* orthorhombic Cr3CN [Cmcm, No. 63], (110) face, 10.5 Å thick film: HISS density of states within about 0.2 eV of the Fermi level 0.246 states/eV per atom
* tetragonal Ti2WHfO8 [P-4m2, No. 115], Mo at the W position (MoW), site fraction 1/4: MS-B86bl density of states within about 0.4 eV of the Fermi level 0.187 states/eV per atom